1. hafnium substituting for indium near the interface of amorphous HfO₂ on amorphous In₂O₃, 4.1 Å into the amorphous In2O3 from interface 1, at a site bonded to 6 O: HISS (remark: one site in one model; shallow levels aren't counted) thermodynamically stable charge state for all Fermi levels in the gap of amorphous In₂O₃ 1 e